formula & system & method & remark & result \\
\hline
gaseous SeBr2 & name: selenium dibromide & G0W0@ωB97X-D3(BJ)//ωB97X-D3(BJ) & not checked against measurements & binding energy of occupied level 7 (counted from the highest, with levels of like energy grouped) 21.1 eV; binding energy of occupied level 8 (counted from the highest, with levels of like energy grouped) 24.7 eV; binding energy of occupied level 9 (counted from the highest, with levels of like energy grouped) 26.0 eV \\
gaseous HfCl3(NH2) & name: amidotrichlorohafnium & G0W0@ωB97X-D3(BJ)//ωB97X-D3(BJ) & not checked against measurements & binding energy of occupied level 7 (counted from the highest, with levels of like energy grouped) 13.6 eV; binding energy of occupied level 8 (counted from the highest, with levels of like energy grouped) 14.4 eV; binding energy of occupied level 9 (counted from the highest, with levels of like energy grouped) 17.2 eV; binding energy of occupied level 10 (counted from the highest, with levels of like energy grouped) 24.6 eV; binding energy of occupied level 11 (counted from the highest, with levels of like energy grouped) 26.7 eV \\
gaseous TiCl3(StBu) & name: (tert-butanethiolato)trichlorotitanium & G0W0@ωB97X-D3(BJ)//ωB97X-D3(BJ) & not checked against measurements & binding energy of occupied level 7 (counted from the highest, with levels of like energy grouped) 12.6 eV; binding energy of occupied level 8 (counted from the highest, with levels of like energy grouped) 12.6 eV; binding energy of occupied level 9 (counted from the highest, with levels of like energy grouped) 12.7 eV; binding energy of occupied level 10 (counted from the highest, with levels of like energy grouped) 13.0 eV; binding energy of occupied level 11 (counted from the highest, with levels of like energy grouped) 13.5 eV; binding energy of occupied level 12 (counted from the highest, with levels of like energy grouped) 13.6 eV \\
gaseous [CuH]2 & name: copper monohydride dimer & G0W0@ωB97X-D3(BJ)//ωB97X-D3(BJ) & not checked against measurements & binding energy of occupied level 7 (counted from the highest, with levels of like energy grouped) 13.7 eV \\
gaseous NbCl5(AsH3) & name: (arsine)pentachloroniobium & G0W0@ωB97X-D3(BJ)//ωB97X-D3(BJ) & not checked against measurements & binding energy of occupied level 7 (counted from the highest, with levels of like energy grouped) 14.0 eV; binding energy of occupied level 8 (counted from the highest, with levels of like energy grouped) 14.0 eV; binding energy of occupied level 9 (counted from the highest, with levels of like energy grouped) 14.2 eV; binding energy of occupied level 10 (counted from the highest, with levels of like energy grouped) 14.6 eV; binding energy of occupied level 11 (counted from the highest, with levels of like energy grouped) 22.1 eV; binding energy of occupied level 12 (counted from the highest, with levels of like energy grouped) 24.7 eV \\
gaseous SiH(OSiH3) & name: hydrido(siloxo)silicon & G0W0@ωB97X-D3(BJ)//ωB97X-D3(BJ) & - & binding energy of occupied level 7 (counted from the highest, with levels of like energy grouped) 16.9 eV; binding energy of occupied level 8 (counted from the highest, with levels of like energy grouped) 19.5 eV \\
gaseous NCl & name: nitrogen monochloride & G0W0@ωB97X-D3(BJ)//ωB97X-D3(BJ) & not checked against measurements & binding energy of occupied level 7 (counted from the highest, with levels of like energy grouped) 23.2 eV; binding energy of occupied level 8 (counted from the highest, with levels of like energy grouped) 29.4 eV; binding energy of occupied level 9 (counted from the highest, with levels of like energy grouped) 30.5 eV \\
gaseous Ir(CO) & name: carbonyliridium & G0W0@ωB97X-D3(BJ)//ωB97X-D3(BJ) & not checked against measurements & binding energy of occupied level 7 (counted from the highest, with levels of like energy grouped) 15.5 eV; binding energy of occupied level 8 (counted from the highest, with levels of like energy grouped) 16.2 eV; binding energy of occupied level 9 (counted from the highest, with levels of like energy grouped) 19.0 eV; binding energy of occupied level 10 (counted from the highest, with levels of like energy grouped) 34.3 eV \\
gaseous B(vinyl)3 & name: trivinylborane & G0W0@ωB97X-D3(BJ)//ωB97X-D3(BJ) & - & binding energy of occupied level 7 (counted from the highest, with levels of like energy grouped) 16.0 eV; binding energy of occupied level 8 (counted from the highest, with levels of like energy grouped) 16.3 eV; binding energy of occupied level 9 (counted from the highest, with levels of like energy grouped) 19.0 eV; binding energy of occupied level 10 (counted from the highest, with levels of like energy grouped) 19.6 eV \\
gaseous c-C2H4O & name: ethylene oxide & G0W0@ωB97X-D3(BJ)//ωB97X-D3(BJ) & not checked against measurements & binding energy of occupied level 7 (counted from the highest, with levels of like energy grouped) 21.4 eV; binding energy of occupied level 8 (counted from the highest, with levels of like energy grouped) 22.4 eV; binding energy of occupied level 9 (counted from the highest, with levels of like energy grouped) 33.1 eV \\
gaseous Y(NHMe)3 & name: tris(methylamido)yttrium & G0W0@ωB97X-D3(BJ)//ωB97X-D3(BJ) & not checked against measurements & binding energy of occupied level 7 (counted from the highest, with levels of like energy grouped) 14.3 eV; binding energy of occupied level 8 (counted from the highest, with levels of like energy grouped) 15.1 eV; binding energy of occupied level 9 (counted from the highest, with levels of like energy grouped) 15.4 eV; binding energy of occupied level 10 (counted from the highest, with levels of like energy grouped) 20.8 eV; binding energy of occupied level 11 (counted from the highest, with levels of like energy grouped) 25.7 eV; binding energy of occupied level 12 (counted from the highest, with levels of like energy grouped) 31.3 eV \\
gaseous WF2 & name: tungsten difluoride & G0W0@ωB97X-D3(BJ)//ωB97X-D3(BJ) & not checked against measurements; a ground state's spin is unsure & binding energy of occupied level 7 (counted from the highest, with levels of like energy grouped) 18.3 eV; binding energy of occupied level 8 (counted from the highest, with levels of like energy grouped) 36.3 eV; binding energy of occupied level 9 (counted from the highest, with levels of like energy grouped) 37.5 eV \\
gaseous B(NMe2) & name: (dimethylamido)boron & G0W0@ωB97X-D3(BJ)//ωB97X-D3(BJ) & - & binding energy of occupied level 7 (counted from the highest, with levels of like energy grouped) 17.9 eV \\
gaseous IrH2Cl & name: chlorodihydridoiridium & G0W0@ωB97X-D3(BJ)//ωB97X-D3(BJ) & not checked against measurements & binding energy of occupied level 7 (counted from the highest, with levels of like energy grouped) 24.5 eV \\
gaseous BBr2(SH) & name: dibromo(sulfanyl)borane & G0W0@ωB97X-D3(BJ)//ωB97X-D3(BJ) & - & binding energy of occupied level 7 (counted from the highest, with levels of like energy grouped) 15.2 eV; binding energy of occupied level 8 (counted from the highest, with levels of like energy grouped) 17.0 eV \\
gaseous Co(O2CH) & name: (formato)cobalt & G0W0@ωB97X-D3(BJ)//ωB97X-D3(BJ) & not checked against measurements & binding energy of occupied level 7 (counted from the highest, with levels of like energy grouped) 10.3 eV; binding energy of occupied level 8 (counted from the highest, with levels of like energy grouped) 11.0 eV; binding energy of occupied level 9 (counted from the highest, with levels of like energy grouped) 11.2 eV; binding energy of occupied level 10 (counted from the highest, with levels of like energy grouped) 11.6 eV; binding energy of occupied level 11 (counted from the highest, with levels of like energy grouped) 11.7 eV; binding energy of occupied level 12 (counted from the highest, with levels of like energy grouped) 11.8 eV \\
gaseous Hf(OMe)4(NHMe2) & name: (dimethylamine)tetramethoxohafnium & G0W0@ωB97X-D3(BJ)//ωB97X-D3(BJ) & not checked against measurements & binding energy of occupied level 7 (counted from the highest, with levels of like energy grouped) 14.3 eV; binding energy of occupied level 8 (counted from the highest, with levels of like energy grouped) 14.4 eV; binding energy of occupied level 9 (counted from the highest, with levels of like energy grouped) 14.8 eV; binding energy of occupied level 10 (counted from the highest, with levels of like energy grouped) 14.9 eV; binding energy of occupied level 11 (counted from the highest, with levels of like energy grouped) 15.1 eV; binding energy of occupied level 12 (counted from the highest, with levels of like energy grouped) 15.2 eV \\